Simulation summary

Q: What does HSE06 give for a defect pair of a substitutional Mg impurity at the Si site and an O monovacancy in low quartz (SiO2) (charge +1, spin 1/2, about C1 symmetry, nucleus: O with 2 Si at 1.60 to 1.63 Å, 2.51 Å from the atom with the most spin) (remark: HSE06, which gave the structure, may spread the hole too far)?
A: The isotropic ¹⁷O hyperfine coupling a is -3.17 MHz, the axial ¹⁷O hyperfine coupling b (A∥ = a + 2b) is -11.0 MHz, the quadrupole coupling eQVzz/h of ¹⁷O is -5.11 MHz, the field-gradient asymmetry η is 0.35, the net spin on the atom (in its Voronoi cell) is 0.058 electrons and the net s spin on the atom (in its PAW sphere) is 0.001 electrons.

Task: estimate the r2SCAN+SOC + Boltzmann transport with a constant mean free path result for hexagonal Laves phase Be2Re (r2SCAN lattice parameters and atomic positions) (remark: the same calculation in r2SCAN missed its lab check).
Answer: ordinary weak-field Hall coefficient at 295 K (negative if electron-like) (field along a) 0.864 ×10⁻¹⁰ m³/C, ordinary weak-field Hall coefficient at 295 K (negative if electron-like) (field along c) -2.34 ×10⁻¹⁰ m³/C and ordinary weak-field Hall coefficient at 295 K (negative if electron-like) (averaged over directions) -0.203 ×10⁻¹⁰ m³/C

Q: What does LAK on r2SCAN geometries give for a Zn atom (bonded to 4 O; 2.44 Å from the defect) at an O vacancy holding two H (charge +2; as one H on metal and a hydroxyl; the missing O was bonded to 3 In and 1 Zn; nearest metals Zn at 1.9 Å, In at 2.1 Å, In at 2.2 Å, In at 2.4 Å and In at 3.6 Å) in a-InGaZnO (In:Ga:Zn = 4:1:1) (remark: such values missed their lab check; a learned potential made the glass)?
A: The quadrupole coupling C_Q of ⁶⁷Zn is -18.5 MHz.

Q: What does r²SCAN give for a Zn atom (bonded to 4 O; 3.12 Å from the defect) at an O vacancy (charge +2; the missing O was bonded to 1 In, 1 Ga and 1 Zn; nearest metals Ga at 1.7 Å, Zn at 2.4 Å, In at 2.9 Å, Zn at 3.1 Å and In at 3.6 Å) in amorphous InGaZnO4 cooled from the melt at 270 K/ps (remark: not checked against measurements; a learned potential made the glass; the structure isn't a minimum in HSE06; without the cell's charged background, about 0.2 eV higher per unit of positive charge; with the core hole its sign may differ)?
A: The initial-state Zn 1s binding-energy shift (relative to its element's mean in the defect-free film) is -0.11 eV and the initial-state Zn 1s binding-energy shift (relative to the same atom without the defect) is -0.37 eV.

Q: What does ωB97M-V//PBE0-D3(BJ) give for the gas-phase reaction SiH3OCH(CH3)2 → CH3CHCH2 + SiH3OH (remark: this method missed its lab check on main-group barriers)?
A: The activation enthalpy at 298 K (one step) is 247.8 kJ/mol.

Q: What does r2SCAN + T-matrix and Boltzmann transport give for Sc on Hf's site in monoclinic HfO2 in P21/c (charge -1, no free-carrier scattering, 1e20 defects/cm³, axes a < b < c) (remark: this method missed its lab check on dopants that give free carriers; the defect's scattering is probably a little low; the host's anharmonic force constants fit less well than usual)?
A: The lattice thermal conductivity at 300 K (along a) is 12.4 W/(m K), the lattice thermal conductivity at 300 K (along b) is 13.7 W/(m K) and the lattice thermal conductivity at 300 K (perpendicular to a and b) is 10.5 W/(m K).

Q: What does r²SCAN give for an O atom (bonded to 1 In and 2 Ga; 3.74 Å from the defect) at interstitial H (charge -1; as H on metal; nearest metals Ga at 1.8 Å, In at 2.0 Å, In at 2.7 Å, In at 3.0 Å and Ga at 3.0 Å) in a-InGaZnO (In:Ga:Zn = 2:2:1) (remark: such values missed their lab check; a learned potential made the glass; usually not the lowest form at this charge)?
A: The quadrupole coupling C_Q of ¹⁷O is 5.70 MHz and the field-gradient asymmetry η is 0.81.

Q: What does RPBE//rev-vdW-DF2 give for the reaction Ru(dmpd)2(g) + 28 O3(g) → Ru(s) + 14 CO2(g) + 11 H2(g) + 28 O2(g) (dmpd: 2,4-dimethylpentadienyl) (remark: this method missed its lab check, putting depositions too far uphill)?
A: The electronic reaction energy is -95.51 eV, the reaction free energy with each gas at 1 bar (200 °C) is -112.53 eV, the reaction free energy with each gas at 1 bar (300 °C) is -115.77 eV and the reaction free energy with each gas at 1 bar (400 °C) is -118.97 eV.